Q: What does r2SCAN give for the Ti4CrMnInAl (01-12) surface [R3m, no. 160]?
A: The surface energy is 2.07 J/m2.

Q: What does r2SCAN give for LuNiO3 [Cmc21]?
A: The E_form is -2.40 eV/atom.

Task: estimate the r²SCAN linear response result for Ni3Fe3O8 [R-3m, no. 166] (transition: Curie).
Answer: mean-field Curie temperature from linear-response theory 1080 K, θ_CW (linear response) -1006 K and energy width of the spin-wave dispersion from a linear-response (LR) calculation 202 meV

Task: estimate the r2SCAN result for the TaBeB (11-24) surface [P6_3/mmc, no. 194].
Answer: surface energy 3.69 J/m2

Q: What does r2SCAN give for the LaRuH6 (010) surface [P2/c, no. 13]?
A: The vacuum work function is 3.50 eV.

Q: What does r2SCAN give for Hf2FeC2 [I4/mmm] (remark: the magnetic order is undecided)?
A: The net spin moment is 0.45 μ_B/atom.

Q: What does r2SCAN give for Ga2B3 [C2/m, no. 12]?
A: The atomic volume is 12.0 Å^3/atom.

Task: estimate the r2SCAN result for Hf7Co6Cu2Sb8 [Imm2, no. 44].
Answer: E_form -0.56 eV/atom

Q: What does r2SCAN give for Ba2SrGe2 [P21/c]?
A: The E_form is -0.65 eV/atom.

Task: estimate the r2SCAN result for ZnGa2GeN4 [Pmn2_1, no. 31].
Answer: ρ 6.09 g/cc and cohesion energy 4.27 eV/atom

Task: estimate the HSE06 result for Ba4Zn3Fe2Si3O16 [P1, no. 1].
Answer: computed smallest valence-to-conduction band separation at the same k-point 4.27 eV

Q: What does r²SCAN+U give for MgNiSi2O6 [P2_1/c, no. 14]?
A: The incompressibility is 128 GPa.

Task: estimate the r²SCAN+rVV10 result for Cu4Bi2O [I4/mmm].
Answer: net spin moment 0.00 μ_B/atom

Task: estimate the r2SCAN result for Y5AsP3 [Cm].
Answer: K 73 GPa, shear modulus G 50 GPa and Young's modulus 121 GPa

Task: estimate the r2SCAN result for GaO [Pbca, no. 61].
Answer: E_form -1.77 eV/atom

Q: What does r²SCAN+DMFT at 600 K with a fixed double counting give for NbP2Se6 [P1] (double counting: fixed, bands: r2scan, kelvin: 600)?
A: The magnetic-ion character at the poorer band edge in DMFT, set to 0 if gapless or if a wide band determines the gap is 67 %.

Task: estimate the r²SCAN+U result for Cu5FeSc2Ga3AlO13 [P3m1, no. 156].
Answer: site magnetic moment (max.) 4.01 μ_B, saturation magnetization 0.00 T and FM stabilisation energy against the most favourable competing order -9 meV per magnetic atom

Task: estimate the r2SCAN result for Lu3CuO5 [Pm, no. 6].
Answer: atomic volume 14.3 Å^3/atom

Q: What does r2SCAN give for the (201) surface of Nb12Mn3Sn [Fm-3]?
A: The vacuum work function is 4.07 eV.

Task: estimate the r2SCAN result for ZnHfRuO6 [P6_322, no. 182].
Answer: ρ 7.22 g/cc, E_compound − E_competing phases 178 meV per atom, cohesion energy 5.33 eV/atom and DOS at E_F 0.23 per eV per atom

Task: estimate the r²SCAN+U result for NdCuO3 [R-3c].
Answer: E_form -2.22 eV/atom

Task: estimate the r2SCAN result for the Zr6Pb3C2O (11-22) surface [P6_3/mcm, no. 193].
Answer: vacuum work function 3.29 eV

Q: What does r²SCAN+U give for LuCuO3 [P2_12_12, no. 18]?
A: The atomic volume is 11.8 Å^3/atom.

Q: What does r2SCAN give for Hf2Se5 [P2_1/m, no. 11]?
A: The net spin moment is 0.00 μ_B/atom.